Compound & Space group & Case & Functional & Conduction band minimum below the vacuum level [eV] \\
\hline
Ti₃AsSe₃ & P6₃/m & (0001) facet, thickness t = 3.5 Å & PBEsol & 4.71 \\
BaZnO2 & Pna21 & (010) surface, 11.0 Å film & TM & 1.61 \\
Rb₂VCl₄Br₂ & I4/mmm & (100) facet, thickness t = 10.6 Å & r²SCAN & 5.90 \\
TlSe-type InGaTe₂ & I4/mcm & (100) facet, thickness t = 4.1 Å & HSE06 & 4.44 \\
Cs₂Y₂S₃Te & P3m1 & (11-20) facet, thickness t = 4.1 Å & PBEsol & 2.39 \\
MgCd₃SSe₃ & Cm & (010) facet, thickness t = 10.6 Å & LDA & 4.52 \\
Be₂SnSiP₄ & I-4 & (100) facet, thickness t = 5.2 Å & LDA & 4.69 \\
CdZn₄Se₄Te & R3m & (11-20) facet, thickness t = 4.1 Å & HSE06 & 3.10 \\